Computed values

## TiN(100) after 8.4 per nm² N-to-2 O replacements on the bare surface, recoil ejection of Ti from the surface, one trajectory with 15.6 eV imparted along the outward normal to Ti lying 0.61 Å below the uppermost atom and held to the surface by 4 Ti-O bonds, 0.71 nm² surface cell at 0 K
r2SCAN molecular dynamics results
local magnetic moment in the atomic spheres of the Ti at 64.12 fs: 2.21 μ_B
local magnetic moment in the atomic spheres of the Ti at 80.74 fs: 2.28 μ_B
local magnetic moment in the atomic spheres of the Ti at 97.58 fs: 2.36 μ_B
local magnetic moment in the atomic spheres of the Ti at 120.04 fs: 2.38 μ_B
local magnetic moment in the atomic spheres of the Ti at 142.49 fs: 2.42 μ_B
local magnetic moment in the atomic spheres of the Ti at 167.75 fs: 2.46 μ_B